{"compound": "monoclinic Nb2Se", "space_group": "C2/m", "system": "(100) face, 13.9 Å film", "method": "r2SCAN", "E_vac − EF [eV]": 3.95}
{"compound": "rhombohedral BaCu2In", "space_group": "R-3m", "system": "(11-20) face, 6.7 Å film", "method": "r2SCAN+SOC", "E_vac − EF [eV]": 3.18}
{"compound": "monoclinic CoCu4Al5", "space_group": "C2/m", "system": "(100) face, 5.0 Å film", "method": "r2SCAN+rVV10", "E_vac − EF [eV]": 4.00}
{"compound": "monoclinic Sr2AgAl", "space_group": "P2_1/m", "system": "(010) face, 9.3 Å film", "method": "r2SCAN", "E_vac − EF [eV]": 2.82}
{"compound": "tetragonal Fe2PdNi2", "space_group": "P4/mbm", "system": "(100) face, 10.1 Å film", "method": "TASK", "E_vac − EF [eV]": 3.82}
{"compound": "orthorhombic Ca3LaGe2", "space_group": "Pmc2_1", "system": "(110) face, 12.7 Å film", "method": "r2SCAN+D3(BJ)-ATM", "E_vac − EF [eV]": 3.35}
{"compound": "Ba2Y2Ge2O", "space_group": "I4/mmm", "system": "(100) surface, 11.6 Å film", "method": "PBEsol", "E_vac − EF [eV]": 2.84}
{"compound": "TiPdNiGa", "space_group": "F-43m", "system": "(110) surface, 8.5 Å film", "method": "r2SCAN", "E_vac − EF [eV]": 4.29}
{"compound": "trigonal Pt2NiCuAl6", "space_group": "P3m1", "system": "(11-20) face, 8.3 Å film", "method": "r2SCAN", "E_vac − EF [eV]": 4.83}
{"compound": "tetragonal LaRu2SiAs", "space_group": "I4mm", "system": "(100) face, 12.6 Å film", "method": "r2SCAN+SOC", "E_vac − EF [eV]": 4.01}
{"compound": "hexagonal TiIrPt", "space_group": "P6_3/mmc", "system": "(10-10) face, 11.3 Å film", "method": "optB88-vdW", "E_vac − EF [eV]": 3.81}
{"compound": "Mg2Pd2Ga3", "system": "(001)-oriented slab, about 12 Å thick (on the ordered crystal's own axes), with Zn for the outermost Ga", "method": "HSE12s", "E_vac − EF [eV]": 3.84}
{"compound": "La3Zn2Al", "system": "(110)-oriented slab, about 13 Å thick, with Cd for the outermost Al", "method": "PBEsol", "E_vac − EF [eV]": 3.16}
{"compound": "tetragonal TaRhNiCu", "space_group": "I-4m2", "system": "(100) face, 3.8 Å film", "method": "r2SCAN", "E_vac − EF [eV]": 4.88}
{"compound": "tetragonal Ti2NbGe2", "space_group": "P4/mbm", "system": "(100) face, 10.2 Å film", "method": "HSE06", "E_vac − EF [eV]": 4.10}
{"compound": "tetragonal YTi2Rh3", "space_group": "P4/mmm", "system": "(110) face, 8.7 Å film", "method": "HSE06", "E_vac − EF [eV]": 3.84}